formula  space group  case  method  remark  result
Ca6AuZn5  Cmmm  (100) surface, 7.7 Å film  r²SCAN  -  WF 3.07 eV
Ni1 O6 Pb2 Pt1  R3  V_Pb^× defect (site 1 of 2), periodic cell with 40 atoms  HSE  not the ground state  electronic density of states near the Fermi level (within about 0.4 eV) 0.174 states/eV per atom; spin polarization around the Fermi energy -13.14 %; net μ_spin per cell 7.401 μB; largest single-site spin moment (m_max) 1.734 μB
delafossite LaCuO2  -  Er_La defect, 1 out of 13  HSE  doubtful: the step to a band edge, which was taken from another method's bands, may not hold here  calculated largest Eg near the Fermi energy 4.256 eV; calculated ε(lowest unoccupied) − ε(highest occupied) 4.256 eV
Ir1 Ti1 Zn2(100)  P21/m  9.9 Å thin film  r²SCAN  -  electronic density of states near the Fermi level (within about 0.2 eV) 0.578 states/eV per atom
γ-TeO2  -  H_O defect (next to 1 Te), 1 out of 16  DFT-LDA  -  net μ_spin per cell 0.993 μB; largest single-site spin moment (m_max) 0.206 μB
In1 Mo2 O8 Rb1  P-3m1  S_O defect (1-fold site), 1 out of 24  r²SCAN  -  substitutional energy 2.03 eV
Al1 Pb2 Zr5  I4/mcm  -  MACE-MPA-0 (machine-learned potential)  -  formation enthalpy -0.36 eV per atom
Mg2 S3 Te1 Zn2  P3m1  V_Mg^× defect (next to 1 S and 3 Te), periodic cell with 32 atoms  GGA-PBEsol  -  calculated ε(lowest unoccupied) − ε(highest occupied) 0.000 eV
Ba1 Mg1 Zn2  R-3m  -  PET-OMat-S (machine-learned potential)  -  B0 28 GPa
Ag1 Hf1 Ta1  P4/nmm  -  PET-OMat-S (machine-learned potential)  -  formation enthalpy -0.07 eV per atom
Zr4CoNi3  Pmm2  -  r²SCAN  -  electronic density of states near the Fermi level (within about 0.4 eV) 0.718 states/eV per atom
Al2 Fe5 Ga1  I4/mmm  Al_Ga^× defect, periodic cell with 32 atoms  HSEsol  doubtful: the cells may be in different spin or electronic states, so their differences needn't come from the stated change  electronic density of states near the Fermi level (within about 0.4 eV) 0.329 states/eV per atom; spin polarization around the Fermi energy -30.94 %; net μ_spin per cell 51.07 μB; largest single-site spin moment (m_max) 2.988 μB
Ga3 Hf4 Pt1  Pmm2  Ga_Pt^× defect, 32-atom cell, μi = μi(pure element)  DFT-LDA  doubtful: it includes the strain energy of another functional's geometry  formation energy 1.05 eV
Ag1 Al2 Co1  Cmme  -  EAM (force field)  doubtful: it relaxed to a cell whose proportions differ from the given one's by over 8%  Debye temperature from elastic wave velocities 371.7 K
delafossite CuAlO2  R-3m  (11-20) surface, 8.5 Å film  r2SCAN-L  -  ionization potential (IP) 4.65 eV
Ba1 Cu1 Sb1 Se3(010)  P21/m  4.1 Å thin film  HISS  -  conduction band minimum below the vacuum level 2.53 eV